Computed values

Crystal & Symmetry & Case & Theory & Remark & Result \\
\hline
Ta3NbW2Ag2 & Pmm2, orthorhombic & - & r2SCAN+rVV10 & - & DOS near EF (about ±0.2 eV) 0.839 states/eV per atom \\
WTa2V3C3 & P3m1, trigonal & - & optPBE-vdW & - & DOS near EF (about ±0.2 eV) 0.464 states/eV per atom \\
Pd3Si & Pm-3m, cubic & on the lattice of Ni3Si & r2SCAN meta-GGA & - & DOS near EF (about ±0.2 eV) 0.227 states/eV per atom; average Fermi velocity 3.354 10⁵ m/s \\
SrRh2GeP & I4mm, tetragonal & - & BEEF-vdW & doubtful: it relaxed to a cell whose proportions differ from the given one's by over 8% & DOS near EF (about ±0.2 eV) 0.441 states/eV per atom \\
LuGa2Ge2 & I4/mmm & - & r2SCAN meta-GGA & - & DOS near EF (about ±0.2 eV) 0.361 states/eV per atom; unscreened plasma energy averaged over polarisation directions 7.665 eV; in-plane Drude plasma frequency 9.027 eV; unscreened plasma frequency along c 3.639 eV; orientationally averaged ρλ figure of merit 9.835 10⁻¹⁶ Ω m²; product of resistivity and electron mean free path in the ab plane 7.333 10⁻¹⁶ Ω m² \\
Ir3Zn & P-6m2, hexagonal & - & MVS & - & DOS near EF (about ±0.2 eV) 0.820 states/eV per atom; average Fermi velocity 4.107 10⁵ m/s \\
YWF6 & Fm-3m, cubic & - & OFR2 & - & DOS near EF (about ±0.2 eV) 1.647 states/eV per atom \\
CaIrGaZn & R3m, rhombohedral & - & optB88-vdW & - & DOS near EF (about ±0.2 eV) 0.591 states/eV per atom; average Fermi velocity 4.298 10⁵ m/s \\
Pt2Te & P63/mmc, hexagonal & +4.5% uniaxial strain along [1-100], other dimensions held & BEEF-vdW & - & DOS near EF (about ±0.2 eV) 0.532 states/eV per atom \\
LiMgPtSb & F-43m, cubic & - & N12 & - & DOS near EF (about ±0.2 eV) 0.154 states/eV per atom; average Fermi velocity 6.267 10⁵ m/s \\
V2CGa & R-3m & - & HSE06 hybrid DFT & - & DOS near EF (about ±0.2 eV) 0.419 states/eV per atom; average Fermi velocity 4.439 10⁵ m/s \\
ScCo2BSi & I4mm, tetragonal & - & DFT (PBEsol) & - & DOS near EF (about ±0.2 eV) 0.391 states/eV per atom; isotropic shear modulus μ (Hill approximation) 121.9 GPa; VRH-averaged elastic modulus E 302.5 GPa; elastic stiffness coefficient c11 337.2 GPa; elastic stiffness coefficient c12 138.6 GPa; elastic stiffness coefficient c13 125.4 GPa \\
half-Heusler MgPtSb & F-43m & -0.5% biaxial strain in the (110) plane & DFT (PBEsol) & - & DOS near EF (about ±0.2 eV) 0.410 states/eV per atom; average Fermi velocity 8.033 10⁵ m/s; strain-induced change in total energy 0.484 meV atom⁻¹; mean biaxial stress (tension positive) -0.787 GPa \\
In2Te & Cmcm, orthorhombic & +2% biaxial strain in the (100) plane, other dimensions held & HSE06 hybrid DFT & - & DOS near EF (about ±0.2 eV) 0.277 states/eV per atom; strain-induced change in total energy 3.723 meV atom⁻¹; mean biaxial stress (tension positive) 0.939 GPa \\
YCo2SiP & I4mm, tetragonal & - & DFT (PBEsol) & - & DOS near EF (about ±0.2 eV) 0.721 states/eV per atom; spin polarization near EF 23.53 %; highest spin moment of any atom 0.246 Bohr magnetons \\
Hf5Si & R32 & - & rMS-RPBEl & - & DOS near EF (about ±0.2 eV) 0.653 states/eV per atom \\
NbMo & C2/m & - & TASK & - & DOS near EF (about ±0.2 eV) 0.597 states/eV per atom \\
1T-PdSe2 & P-3m1 & - & r2SCAN meta-GGA & - & DOS near EF (about ±0.2 eV) 0.376 states/eV per atom \\
TiMoC2 & R3m, rhombohedral & - & r2SCAN+rVV10 & - & DOS near EF (about ±0.2 eV) 0.048 states/eV per atom \\
LuSc3In4 & I4/mmm, tetragonal & - & optB88-vdW & - & DOS near EF (about ±0.2 eV) 0.913 states/eV per atom \\
TaGa2Al3 & P-4m2, tetragonal & - & DFT (PBEsol) & - & DOS near EF (about ±0.2 eV) 0.450 states/eV per atom \\
Zr2TiZn & P42/mmc, tetragonal & on the lattice of Zr2TiAu & r2SCAN+SOC & - & DOS near EF (about ±0.2 eV) 0.976 states/eV per atom \\
MgPtPdSi & Pmmm, orthorhombic & on the lattice of MgPtPdGe & mBEEF & - & DOS near EF (about ±0.2 eV) 0.433 states/eV per atom; average Fermi velocity 6.591 10⁵ m/s \\
L12 TiCo3 & - & - & DFT (PBEsol) & - & DOS near EF (about ±0.2 eV) 1.331 states/eV per atom; average Fermi velocity 2.302 10⁵ m/s; spin polarization near EF -42.49 % \\